{"formula": "MgMnF4", "sg": "C2/c", "xc": "PET-OMat-S (machine-learned potential)", "volume [Å³/atom]": 12.0}
{"formula": "Ca3LaY3Te8", "sg": "R-3m", "case": "W substituting for Y, 1 in 6", "xc": "SCAN+rVV10", "density of electronic states g(E) within roughly 0.4 eV on either side of the Fermi level [states/eV per atom]": 0.357}
{"formula": "Cs2Te3", "sg": "Immm, orthorhombic", "case": "neutral vacant Te site (4-fold site), cell size N_atoms = 35", "xc": "LDA", "largest local spin magnetic moment μ_spin [Bohr magnetons]": 0.000}
{"formula": "AgAl3Cu4", "sg": "Pmma, orthorhombic", "case": "Pb dopant on an Ag site, 1/4 substitution", "xc": "r2SCAN", "density of electronic states g(E) within roughly 0.4 eV on either side of the Fermi level [states/eV per atom]": 0.222}
{"formula": "Ta2W3", "sg": "R-3m", "case": "(10-11) surface, 15.0 Å film", "xc": "r²SCAN+SOC", "remark": "doubtful: it includes the strain energy of another functional's geometry", "surface energy [J/m2]": 3.72}
{"formula": "Co4InSe8", "sg": "F-43m", "case": "neutral Se vacancy (4-fold site), 26-atom cell", "xc": "PBEsol", "density of electronic states g(E) within roughly 0.4 eV on either side of the Fermi level [states/eV per atom]": 0.647}
{"formula": "MoNbSeTe3", "sg": "P3m1, trigonal", "case": "vanadium dopant on a Nb site, 1/4 substitution", "xc": "HSE06", "total magnetic moment per cell [Bohr magnetons]": 2.004, "largest local spin magnetic moment μ_spin [Bohr magnetons]": 1.946}
{"formula": "CaIn7Pd2", "sg": "I4/mmm, tetragonal", "case": "neutral vacant Pd site, 30-atom simulation cell, with respect to the elemental phases", "xc": "PBEsol", "ΔEf [eV]": 1.75}
{"formula": "BPtRh2Sc", "sg": "P2/m, monoclinic", "case": "Ag dopant on a Pt site, 1/6 substitution", "xc": "PET-OMAD-S (machine-learned potential)", "substitution energy E_sub [eV]": 1.67}
{"formula": "CsKNa2Te2(10-10) surface", "sg": "P-3m1, trigonal", "case": "13.9 Å thin film", "xc": "sX-LDA", "calculated bandgap [eV]": 1.53}
{"formula": "C3N6Y2", "sg": "C2/m, monoclinic", "case": "Ge dopant on a N site (site 3 of 3), 1/18 substitution", "xc": "SOGGA", "total magnetic moment per cell [Bohr magnetons]": 1, "largest local spin magnetic moment μ_spin [Bohr magnetons]": 0.224}
{"formula": "Co2SnZr2(110) surface", "sg": "Cmmm, orthorhombic", "case": "7.4 Å thin film", "xc": "PBEsol", "electron work function [eV]": 3.63}
{"formula": "NpSi(001) surface", "sg": "Cmcm, orthorhombic", "case": "6.8 Å thin film", "xc": "r2SCAN", "average nearest-neighbor distance [Å]": 2.354, "geometric slab thickness excluding atomic radii [Å]": 5.555, "separation of the closest pair of atoms [Å]": 2.290}
{"formula": "PbSnO3", "sg": "I4/mcm", "xc": "PBEsol", "ΔEf [eV/atom]": -1.49}
{"formula": "MgRh2Zn3Si2", "sg": "P3m1", "case": "neutral Zn vacancy (next to 4 Rh, 3 Si and 4 Zn), 32-atom cell", "xc": "HSE12s", "density of electronic states g(E) within roughly 0.4 eV on either side of the Fermi level [states/eV per atom]": 0.263}
{"formula": "AlNb2", "sg": "I4/mcm, tetragonal", "case": "Zn dopant on an Al site, 1/16 substitution", "xc": "HSE06", "density of electronic states g(E) within roughly 0.4 eV on either side of the Fermi level [states/eV per atom]": 0.514}